DFT results

1. the reaction CHCHCHCHCCHO* + O* → CCHCHCHCCHO* + OH* on Ir(211): RPBE//rev-vdW-DF2 (remark: not checked against measurements) ΔE$_{rxn}$ (species adsorbed separately) 0.52 eV
2. Si$_2$H$_6$* → 2 SiH$_3$* on O-precovered Mo(110) (8.0 O/nm²), 1.12 nm² cell: rev-vdW-DF2 (remark: this method missed its lab check on clean surfaces' barriers; the layer rearranges into a higher form than its reference, and a lower one may exist) TS energy vs. gas-phase reactant -1.77 eV
3. interstitial O in amorphous In-Ga-Zn oxide (In:Ga:Zn = 1:2:1), at a site where it rests at charge 0 as a peroxide ion, with O bonded to Ga at 1.91 Å, Ga at 2.11 Å, and O bonded to Ga at 1.95 Å, Zn at 2.03 Å, Fermi level at the conduction band minimum, against ½O2: HSE06 (remark: a learned potential made the glass; not checked against measurements, and a related check on crystals missed; one site in one model; includes a lasting rearrangement of the glass) E$_f$ (q = -2) -1.08 eV
4. amorphous multicomponent oxide with In, Ga and Zn cations in a mole ratio of 1:1:4, 12 In atoms, defect-free, quenched sample 3: r2SCAN (remark: not checked against measurements; a learned potential made the glass) rms deviation of per-atom initial-state In 1s shifts from their mean 0.27 eV, lowest In 1s core-electron binding energy (CEBE) shift from the site average in the initial-state picture -0.59 eV, largest positive deviation of the initial-state In 1s core-electron binding energy (CEBE) from its mean over the atoms 0.40 eV
5. alpha-Ge, B interstitial defect (B$_{i}$): DD-RSH-CAM (remark: a lower state may be missing; a further charge may be stable; this method missed its lab check) lowest thermodynamically stable charge state -1 e
6. gas-phase dissociative electron attachment e⁻ + Ni(acac) → Ni⁻ + acac, acac: acetylacetonato: B2GP-PLYP-D3(BJ)//ωB97X-D3(BJ) (remark: not checked against measurements) thermochemical threshold E$_{th}$(0 K) 3.18 eV
7. an extra Mg atom in hydrogenated amorphous silicon nitride (SiN:H) with 20% H, mean over cells' lowest sites: DD-PBE0 on r2SCAN geometries (remark: not checked against measurements; the glass is a bond-switching model; the guest binds to a flaw of the glass in some cells; a charge between them is left out, as it didn't stay on the guest) (2+/0) charge transition level above the VBM 2.81 eV
8. Co [Fm-3m, #225], migration of the H interstitial, ferromagnetic, no tunneling: r2SCAN + harmonic transition-state theory on rescaled RPBE geometries and vibrations (remark: the same calculation in RPBE missed its lab check on activation energies; this functional tends to overestimate metals' moments) log10 of the diffusion coefficient in m²/s at 100 °C -14.6, log10 of the diffusion coefficient in m²/s at 400 °C -10.8, log10 of the diffusion coefficient in m²/s at 800 °C -9.1, apparent activation energy of the diffusion coefficient at 400 °C 0.62 eV, base-10 logarithm of the Arrhenius prefactor for diffusion in m²/s at 400 °C -6.2
9. amorphous In-Ga oxide (In:Ga = 1:1), O atom (bonded to 2 In and 1 Ga; 3.49 Å from the defect) at interstitial H (charge -1; as a hydroxyl; nearest metals Ga at 2.4 Å, Ga at 2.4 Å, Ga at 2.6 Å, In at 2.9 Å and In at 3.1 Å): HSE06 on r2SCAN geometries (remark: such values missed their lab check; a learned potential made the glass; it may ionize in a larger cell; metals trap two of the electrons, and in HSE06 such forms are almost never as stable as charge +1; includes a lasting rearrangement of the glass) ¹⁷O quadrupole coupling C_Q (eQV_zz/h) 5.77 MHz
10. aqueous conversion of [Sn(C3H4N2)(OH)(H2O)2]⁺ (seesaw, singlet, ligand bound by 1 ring N, protonated at ring N) to [Sn(C3H4N2)(OH)(H2O)]⁺ (trigonal pyramidal, singlet, ligand bound by 1 ring N, protonated at ring N), balanced by liquid water; ligand, in any protonation state: pyrazole: ωB97M-V/SMD//B3LYP-D4 with 12 explicit outer waters and a learned potential's vibrations (remark: not checked against measurements; unsure by about 10 kJ/mol) standard-state Gibbs free energy change (25 °C) 8.0 kJ mol⁻¹
11. tetragonal TiH$_2$, r2SCAN structure: LAK mean Fermi velocity v$_F$ 3.45 ×10⁵ m/s
12. an isolated pair of neutral Mg and Pd atoms, lowest electronic state found: scalar-relativistic r2SCAN energy of the next electron configuration found above the lowest at 0.25 Å separation 0.85 eV, energy of the next electron configuration found above the lowest at 0.3 Å separation 0.72 eV, energy of the next electron configuration found above the lowest at 0.35 Å separation 0.66 eV, energy of the next electron configuration found above the lowest at 0.4 Å separation 0.33 eV, energy of the next electron configuration found above the lowest at 0.45 Å separation 0.40 eV, energy of the next electron configuration found above the lowest at 0.5 Å separation 0.24 eV
13. low-density non-crystalline InGaZnO$_4$ (mass density 4.75 g/cm³), O atom (bonded to 2 In and 1 Ga; 3.66 Å from the defect) at an O vacancy holding one H (charge -1; as H on metal; the missing O was bonded to 1 In, 1 Ga and 1 Zn; nearest metals In at 2.0 Å, Zn at 2.0 Å, Ga at 2.0 Å, Ga at 3.0 Å and Zn at 3.7 Å): HSE06 on r2SCAN geometries (remark: such values missed their lab check; a learned potential made the glass; it may ionize in a larger cell; metals trap two of the electrons, and in HSE06 such forms are almost never as stable as charge +1) ¹⁷O quadrupole coupling C_Q (eQV_zz/h) 5.89 MHz
14. rock-salt TiN(001) / bcc Mo(110) junction, listed from the bottom up, matched at 5:7 surface cells, strained by up to 2.6%, each crystal's close-packed rows turned from the last one's by 9°: r2SCAN (remark: an idealized interface) interlayer spacing (between the lower TiN and the upper Mo) 2.13 Å, closest N–Mo contact between the TiN below and the molybdenum above 2.11 Å, closest Ti–Mo contact between the TiN below and the molybdenum above 2.56 Å
15. chlorine substituting for oxygen in amorphous Ga$_2$O$_3$, at an O site originally bonded to Ga at 1.90 Å, Ga at 1.90 Å, Ga at 1.98 Å, Fermi level at the conduction band minimum, against ½Cl2 and ½O2: HISS (remark: a learned potential made the glass; not checked against measurements; one site in one model) E$_f$ (q = +1) 3.85 eV, E$_f$ (q = -1) 3.65 eV
16. Ni_3 cluster on the clean W-terminated WC(0001) surface, lowest flat-lying form: r2SCAN+rVV10 minimum Ni–Ni distance within the cluster 2.58 Å, nearest-neighbor distance to a surface W atom 2.40 Å, net Bader charge of the cluster -1.07 e, Σm_Hirshfeld over the cluster atoms (spin only) 0.0 μB, energy to detach the cluster from the support with its shape held frozen (positive if bound) 10.36 eV
17. a free-standing (11-20) film of 10 cation layers cut from wurtzite (P63mc) AlN, in-plane lattice relaxed, with areas as cut, bare: r2SCAN+rVV10 (remark: not checked against measurements; the k-mesh can miss a band edge) E$_{vac}$ − E$_{CBM}$(bulk) averaged over both faces 1.31 eV
18. an extra Cu atom in amorphous Ge2As3Se5, mean over cells' lowest sites: PBEsol on r2SCAN geometries (remark: not checked against measurements; a learned potential made the glass; the guest binds to a flaw of the glass in some cells; charge or spin leaves the guest in some cells; inside a band) (2+/+) charge transition level above the VBM -0.33 eV
19. ML SnS (SnS structure), uniform polarization reversal at fixed lattice, s is the path length over all atoms: r2SCAN+rVV10 (remark: not checked against measurements) energy at a distance of 0.14 Å along the path minus the initial energy 20.5 meV per 4-atom cell, energy at a distance of 0.3 Å along the path minus the initial energy 75.1 meV per 4-atom cell, energy at a distance of 0.46 Å along the path minus the initial energy 95.3 meV per 4-atom cell, energy at a distance of 0.59 Å along the path minus the initial energy 85.5 meV per 4-atom cell, energy at a distance of 0.75 Å along the path minus the initial energy 73.6 meV per 4-atom cell
20. Ru (hcp) sigma-7 (21-30)[0001] symmetric tilt boundary containing O, one solute atom per 0.61 nm²: r2SCAN (remark: only its sign was checked against measurements; the host has moments that may be an artifact) Rice-Wang strengthening energy per solute atom (positive = strengthening, negative = embrittling), solute left at its as-cleaved site -2.00 eV, W$_{sep}$(segregated) − W$_{sep}$(clean), as-cleaved solute position -0.53 J/m^2
21. single gas-phase pair of neutral Be and Hf atoms, lowest electronic state found, relative to the separate atoms: scalar-relativistic Hartree-Fock (remark: not checked against measurements; lacks spin-orbit coupling, which matters here) interaction potential at an internuclear distance of 0.7 Å 159.6 eV, interaction potential at an internuclear distance of 0.8 Å 99.13 eV, interaction potential at an internuclear distance of 0.9 Å 62.19 eV, interaction potential at an internuclear distance of 1 Å 39.49 eV, interaction potential at an internuclear distance of 1.1 Å 25.67 eV, interaction potential at an internuclear distance of 1.2 Å 17.31 eV
22. fragmentation of surface-bound Mo(NH$_2$)F$_5$ into surface-bound MoF$_5$ and NH$_2$ on the (001) face of beta-Mo$_2$N terminated by molybdenum and nitrogen: RPBE//rev-vdW-DF2 energy barrier for the surface reaction from the adsorbed initial state 0.77 eV
23. the reaction SiH2SiH2* → 2 SiH2* on Co/Si-terminated CoSi(100) precovered with 12.8 Si per nm², 1.17 nm² cell: RPBE//rev-vdW-DF2 (remark: not checked against measurements; the surface itself rearranges) ΔE$_{rxn}$ (species adsorbed separately) 0.15 eV
24. Ta in place of Hf paired with N in place of O at the 180° domain wall on (010) in polar orthorhombic (Pca21) HfO2, with the tetragonal pattern reversed and the polar layers in register, which is locally Pbca, charge 0, defect at (0, 0, 0) and (0.25, -0.25, -0.25) of the non-polar parent's cell, 3-fold O site, one defect per 53 Å² of wall, wall moving with oxygen crossing the cation plane: HSE06 on r2SCAN+rVV10 geometries (remark: not checked against measurements) barrier to the wall stepping through the defect in the more favorable direction 0.966 eV, barrier to the wall stepping through the defect in the less favorable direction 1.358 eV, ΔE$_{barrier}$ for the DW to pass the defect, overall, easier direction 0.966 eV, overall migration barrier of the domain wall past the defect in the harder direction 1.399 eV, domain-wall motion barrier without the defect, for the same wall area 0.930 eV
25. clean (100)-oriented TiN surface, MoOCl4 adsorbed on a full inhibitor layer of butanethiol (bound by BuSH → C4H9S* + ½ H2; 5.6 per nm²), 1.78 nm² cell: transition-state theory on rev-vdW-DF2//r2SCAN+rVV10 (remark: not checked against measurements; its electronic state is in doubt; the adsorbed precursor is ionized, so this holds only at about one per cell; the reference layer relaxed to a lower form; with estimated vibrations) Arrhenius activation energy E$_a$,des for desorption of the intact molecule, T = 400 °C 0.83 eV, log10 k$_{des}$ (k$_{des}$ in s⁻¹) for desorption of the intact molecule at 250 °C 8.6, log10 k$_{des}$ (k$_{des}$ in s⁻¹) for desorption of the intact molecule at 400 °C 10.4, log10 k$_{des}$ (k$_{des}$ in s⁻¹) for desorption of the intact molecule at 550 °C 11.5
26. amorphous phase of Si$_2$N$_2$O, reaction Si-N + HF → Si-F + H-N of one molecule with one Si-N bond, at one 1.75 Å bond picked as typical, with the attacked Si bonded to 1 O and 3 N, and the leaving N to 3 Si at angles of 87° and 134° to the bond, before the molecule comes: r2SCAN+rVV10 (remark: a learned potential made the glass) Bader charge on Si at the site of attack 3.13 e, AIM charge on the departing nitrogen atom -2.26 e
27. gas-phase ion-pair formation e⁻ + GaMe2I → GaMe2⁺ + I⁻ + e⁻: ωB97M-V//ωB97X-D3(BJ) (remark: not checked against measurements) thermochemical threshold E$_{th}$(0 K) 6.31 eV
28. amorphous WO$_3$ slab with a surface OH density of 4.1 per nm², modeling the native oxide on tungsten, reaction O-H* + HfCl4 → O-HfCl3* + HCl at a full inhibitor layer of (dimethylamino)trimethylsilane (bound by SiMe3(NMe2) + H* → SiC3H9* + C2H7N; 2.7 per nm²), less one molecule per cell,, 1.46 nm² cell: HSE06-D3(BJ)//r2SCAN+rVV10 (remark: not checked against measurements; one patch of a glass that a learned potential made) reaction energy to the fully separated products, referenced to the separated reactants 0.13 eV
29. fcc-Rh(111)/bcc-Ta(110)/fcc-Rh(111) double interface enclosing 7 atomic planes of Ta, listed from the bottom up, matched at 11:9:11 surface cells, strained by up to 0.4%, each crystal's close-packed rows turned from the last one's by 5° then 5°, the two leads aligned: LAK + Landauer transport (remark: the same calculation in r2SCAN missed its lab check on sharp joins of pure metals; an idealized interface) area-normalized resistance 1.73 fΩ m², mean electron reflection probability 79.3 %, area-normalized Landauer conductance 0.4599 ×10¹⁵ S/m²
30. the gas-phase reaction Cu(hfac)(CNMe) → Cu(hfac) + CNMe, CNMe: methyl isocyanide, hfac: hexafluoroacetylacetonato: a collision-limit estimate on r2SCAN-D4//PBE0-D3(BJ) (remark: not checked against measurements) log₁₀ of the upper-bound high-pressure-limit rate coefficient in s⁻¹ at 200 °C -8.4, log₁₀ of the upper-bound high-pressure-limit rate coefficient in s⁻¹ at 300 °C -3.9, log₁₀ of the upper-bound high-pressure-limit rate coefficient in s⁻¹ at 400 °C -0.8
31. F-covered amorphous HfO$_2$ (6.7 F atoms/nm²), ligand transfer F* + Si(CH3)3(NMe2) → NMe2* + SiF(CH3)3, which hands NMe2 to a top Hf atom (originally bonded to 5 F and 1 O), 1.19 nm² cell: ωB97M-V//r2SCAN+rVV10 (remark: not checked against measurements; one patch of a glass that a learned potential made; the product has a lower form; the surface is metastable, as it has a lower form) energy of the separated products relative to the separated reactants 0.00 eV, desorption energy (E$_{des}$) of the gas-phase product 0.51 eV
32. Zr$_3$Al$_3$C$_5$ [P6$_3$/mmc, #194], r2SCAN structure: PBEsol G/A (ballistic) across (0001) 0.0408 ×10¹⁵ S/m², G/A (ballistic) across (10-10) 0.288 ×10¹⁵ S/m², G/A (ballistic) across (11-20) 0.290 ×10¹⁵ S/m², G/A (ballistic) across (10-11) 0.286 ×10¹⁵ S/m²